DFT results

| Formula | Space group | Case | Functional | Remark | Result |
|---|---|---|---|---|---|
| hexagonal Al$_3$CuNb$_2$ (10$\bar{1}$0) surface | P6$_3$/mmc, no. 194 | 4.4 Å slab | DFT-HSE06 | doubtful: it includes the strain energy of another functional's geometry | surface energy 2.26 J/m² |
| cubic ordered Mg$_{0.75}$Hg$_{0.25}$Se | P$\bar{4}$3m, no. 215 | S incorporated on the Se sublattice, 1 out of 16 | DD-RSH-CAM | - | calculated widest gap in the density of states around E$_F$ 2.874 eV; calculated HOMO-LUMO energy gap ΔE$_{HL}$ 2.874 eV |